Computed values

A C–vacancy defect pair (C_{Si}–v_{N}) in beta-trisilicon tetranitride (q = +3, point group Cs) was studied in PBEsol at r2SCAN's lattice, where its interatomic distance d_C–N from the defect C, averaged over 3 adjacent N atoms equals 1.390 Å.